DFT-r2SCAN predicts that Sr4Ni3H12 (Im-3m) has an average volume per atom of 10.6 A^3/atom.